First-principles data

A sheet of ZrSe3 (+0.8% biaxial strain in its plane) was studied in optB86b-vdW, where its electron affinity equals 5.03 eV.

A nanosheet of SnMgO2 (strained -1% along both in-plane axes) was studied in HSE06@PBE, where its electron affinity equals 2.80 eV.